First-principles data

AM05 gives Sr5Ag3 (space group Fmmm) a N(E) within ~0.4 eV of E_F of 0.674 states/eV per atom. DFT (LDA) gives neutral Se on the Te site (Se_Te) (site 4 of 5) in ordered Sb2Se0.5Te2.5 (space group Imm2) (30-atom host supercell) (remark: doubtful: the cells may differ in a second way, such as a distortion that only some of them made, so their differences needn't come from the stated change) a N(E) within ~0.4 eV of E_F of 0.542 states/eV per atom. DFT-HSE06 gives neutral interstitial Sn (Sn_i) in Sr2Au3Sn4Ge (space group P-4m2) (30-atom host supercell) a N(E) within ~0.4 eV of E_F of 0.301 states/eV per atom. DFT-HSE06 gives Ba4ZnIn2 (space group I4/mmm) a N(E) within ~0.4 eV of E_F of 0.797 states/eV per atom. DFT-r2SCAN predicts that an Au atom occupying a Rh lattice site (Au_Rh) (site 1 of 3) in IrRh5Pt4 (space group P4/mmm) (dopant: Au, 10%) has a N(E) within ~0.4 eV of E_F of 1.429 states/eV per atom. DFT-HSE06 gives a La atom occupying a Sr lattice site (La_Sr) in SrAuAg (space group Pnma) (sublattice concentration 1/8) a N(E) within ~0.4 eV of E_F of 0.349 states/eV per atom. vdW-DF3-opt2 predicts that CaIrNiP2 (space group I-4m2) has a N(E) within ~0.4 eV of E_F of 0.608 states/eV per atom. DFT-r2SCAN gives a neutral interstitial O atom (O_i) in Hf6CN5 (space group P2/m) (24-atom host supercell) a N(E) within ~0.4 eV of E_F of 0.187 states/eV per atom. r2SCAN+D3(BJ)-ATM gives a neutral B interstitial in YSc2GaN (space group P4/mmm) (30-atom cell) a N(E) within ~0.4 eV of E_F of 0.403 states/eV per atom. optB86b-vdW predicts that a neutral Pt vacancy in Ba2PtSi (space group R3m) (28-atom cell) has a N(E) within ~0.4 eV of E_F of 0.802 states/eV per atom. optB88-vdW gives TaWN2 (space group Pc) a N(E) within ~0.4 eV of E_F of 0.371 states/eV per atom. DFT-r2SCAN predicts that CuPdCo8Ni (space group Cm) has a N(E) within ~0.4 eV of E_F of 0.787 states/eV per atom, a spin polarization near the Fermi level of -66.47 %, a maximum site-projected spin moment of 2.027 μB and a formation energy referenced to the C2/m phases of Pd2Co8Ni and Cu2Co8Ni of -2.057 meV per atom. DFT-r2SCAN predicts that Fe4RuSi7 (space group I4/mmm) (near configuration) has a N(E) within ~0.4 eV of E_F of 0.353 states/eV per atom and an energy change ΔE on forming the pair from isolated defects of 0.307 eV. BEEF-vdW predicts that a La atom occupying a Ca lattice site (La_Ca) in CaNbPd6 (space group P4/mmm) (sublattice concentration 1/4) has a N(E) within ~0.4 eV of E_F of 0.289 states/eV per atom. DFT-r2SCAN gives YPtAg2 (space group I4/mmm) a N(E) within ~0.4 eV of E_F of 0.293 states/eV per atom. r2SCAN+SOC predicts that a neutral Zr interstitial in Zr2S3 (space group P-31c) (40-atom cell) has a N(E) within ~0.4 eV of E_F of 0.513 states/eV per atom.